formula & space group & case & method & remark & substitution energy [eV] \\
\hline
Ta2Si3C5 & #8 & N_C center (site 2 of 5), 1-in-15 replacement & DFT-PBE & - & -1.23 \\
Al2In3N5 & #160 & Sn_In center (site 2 of 3), 1-in-12 replacement & MACE-MPA-0 (machine-learned potential) & - & -0.36 \\
Al3Cu2 & #164 & Ge_Al center (11-fold site), (0001)-oriented, in-plane biaxial strain of +1.6%, 1 of 27 sites doped & PET-OMat-S (machine-learned potential) & - & 0.75 \\
SnGe4SeTe4 & #8 & P_Te center (site 4 of 4), 1-in-12 replacement & BLYP & doubtful: it includes the strain energy of another functional's geometry & 1.17 \\
Ti3C2Si MAX phase & - & In_Si center, 1-in-8 replacement & SevenNet-l3i5 (machine-learned potential) & - & 0.98 \\
cubic spinel Ge3N4 & - & vanadium replacing germanium (4-fold site), 1-in-12 replacement & PET-OMat-S (machine-learned potential) & - & -1.12 \\
Mo4SeS3Te4 & - & W_Mo center (next to 2 S, 1 Se and 3 Te) in a sheet, 1-in-16 replacement & DFT-PBEsol & - & 0.41 \\
SnSiGe2 & #6 & Al_Si center (site 1 of 3), 1-in-6 replacement & DFT-PBE & - & -0.05 \\
AlTi3Co4 & #229 & Ge_Al center, 1-in-4 replacement & PET-OMat-S (machine-learned potential) & - & 0.63 \\
MoPO5 & #85 & Sn_P center, 1-in-4 replacement & DFT-r2SCAN & doubtful: it includes the strain energy of another functional's geometry & 4.33 \\
LaYScAlO6 & R3 & Ba substituting for La, 1 in 4 & DFT-PBE & - & 4.09 \\
VSe2 & #164 & As_Se center, (0001)-oriented, in-plane biaxial strain of +1.5%, 1 of 16 sites doped & SevenNet-l3i5 (machine-learned potential) & doubtful: it includes the strain energy of another functional's geometry & 0.92 \\
AlScO3 & #155 & In_Al center, 1-in-8 replacement & SevenNet-l3i5+D3(BJ) (machine-learned potential) & - & 3.75 \\
MoW3SSe7 & #156 & Re_W center (site 3 of 3), 1-in-9 replacement & DFT-PBE & doubtful: it includes the strain energy of another functional's geometry & 1.52 \\
Zn2SeTe & #156 & Cd_Zn center (next to 3 Se and 1 Te), 1-in-18 replacement & PET-OMAD-S (machine-learned potential) & - & 0.04 \\
body-centered cubic V & - & Mn_V center, 1-in-32 replacement & DFT-PBE & - & -0.64 \\